Task: estimate the vdW-DF result for Mn5B2 [C2/c] (remark: doubtful: it includes the strain energy of another functional's geometry).
Answer: heat of formation -0.20 eV/atom

Task: estimate the DFT-LDA result for ZnNi5 [Cmmm] (remark: doubtful: it includes the strain energy of another functional's geometry).
Answer: heat of formation -0.08 eV/atom

Task: estimate the DFT-LDA result for Mg2ZnO3 [P2_1/m] (remark: doubtful: it includes the strain energy of another functional's geometry).
Answer: heat of formation -2.53 eV/atom

Task: estimate the DFT (PBEsol) result for RuPt2PdSi4 [Pm].
Answer: heat of formation -0.73 eV/atom

Q: What does WC give for Lu3FeO6 [Cmc2_1] (remark: doubtful: it includes the strain energy of another functional's geometry)?
A: The heat of formation is -3.00 eV/atom.

Task: estimate the MACE-MPA-0 (machine-learned potential) result for CaGe3Te4 [Pm].
Answer: heat of formation -0.45 eV/atom

Task: estimate the MACE-MPA-0 (machine-learned potential) result for In3GaAs2Sb2 [Pm].
Answer: heat of formation -0.15 eV/atom

Q: What does r2SCAN meta-GGA give for Sc2MoO6 [I-42m]?
A: The heat of formation is -3.07 eV/atom.

Task: estimate the MS1 result for ThSnSe3 [P21/m].
Answer: heat of formation -1.17 eV/atom

Task: estimate the LAK result for B13O2 [R-3m] (remark: doubtful: it includes the strain energy of another functional's geometry).
Answer: heat of formation -0.05 eV/atom

Task: estimate the WC result for TiRh5 [Cmmm] (remark: doubtful: it includes the strain energy of another functional's geometry).
Answer: heat of formation -0.42 eV/atom

Task: estimate the r²SCAN+D3(BJ) result for C10H34N4Rb2O22P4 [P-1].
Answer: heat of formation -1.00 eV/atom